Calculated properties

Co3FeSi2 in Cm, Cm order with 53% unlike pairs
functional: RPA@PBEsol
remark: doubtful: it includes the strain energy of another functional's geometry
energy relative to the C2/m order with 47% unlike pairs: 49.05 meV/atom